Q: What does r2SCAN on r2SCAN+rVV10 geometries give for a surface Zr atom (bonded to 6 O, and to Cl of the adsorbate; 1.4 Å below the adsorbate-free surface's top heavy atom; one of 4 alike) beside the adsorbed product of the step HfCl3* → HfCl2* + Cl* (earlier: HfCl4 dissociates at its bond to Cl) on bare monoclinic ZrO2(-111) (coverage 0.75 per nm²) (remark: the product may have lower forms)?
A: The Bader charge of Zr (ground state) is 2.61 e, the Bader charge of Zr (with the core hole, counting its charge) is 2.65 e and the range of the initial-state Zr 3d5/2 shifts over the like atoms (highest less lowest) is 0.22 eV.

Q: What does r2SCAN give for a nitrogen-on-oxygen substitution adjacent to a fluorine-on-oxygen substitution in HZO [Pc, #7] (polar orthorhombic phase, Hf and Zr in alternate (001) planes, charge -2, on the O site with 2 Zr at 2.04 to 2.16 Å and 1 Hf at 2.13 Å and the O site with 2 Hf at 2.12 to 2.24 Å and 2 Zr at 2.15 to 2.26 Å, atom: Zr with 5 O at 2.11 to 2.29 Å, 1 N at 2.13 Å and 1 F at 2.23 Å, 2.1 Å from the defect)?
A: The Bader charge of Zr (ground state) is 2.48 e and the change in the Bader charge of Zr (from the perfect crystal) is -0.19 e.